Ca4S3 (Pm-3m) was studied in vdW-DF3-opt2, where its heat of formation equals -1.92 eV per atom. The (101) surface of PrY7V8O32 (I-4) was studied in r²SCAN, where its surface energy γ equals 1.13 J m-2.